Calculated properties

LiFeSe₂ (space group P1) was studied in r2SCAN+rVV10, where its B_0 equals 39 GPa. Within DFT (r2SCAN), β-diniobium nitride is found to have a B_0 of 271 GPa. Within DFT (r2SCAN), LaMgSi₂ (space group P3̄m1) is found to have a B_0 of 65 GPa. Mg₇Si₂Sb₂ (space group Cmm2) was studied in DFT (r2SCAN), where its B_0 equals 46 GPa. Mo₁₂Fe₁₂C₅ (space group F4̄3m) was studied in DFT (r2SCAN), where its B_0 equals 220 GPa. RbMo₃Se₃ (space group P6₃/m) was studied in r2SCAN+rVV10, where its B_0 equals 39 GPa. MnSO₄·H₂O (space group C2/c) was studied in r2SCAN+U, where its B_0 equals 47 GPa. Within DFT (r2SCAN), Na5LiB6O12 (space group P1) is found to have a B_0 of 160 GPa.